Computed values

1. Na2InGa3O6, sheet: PBE (remark: doubtful) electron affinity (EA) 3.54 eV
2. (0 0 1)-oriented monoclinic indium niobate surface, 5.1 Å film: PBEsol theoretical band-gap energy 2.58 eV